DFT results

MgBeTe₂ (I-42d), Nᵢ center / the study of a defect (r2SCAN+rVV10, against HSE06's band edges, with one trapped carrier's self-interaction removed) / formation energy of the defect with the Fermi level at mid-gap, under growth conditions that favour it: 3.81 eV / interstitial E_f at EF = Eg/2 (elemental chemical potential): 1.91 eV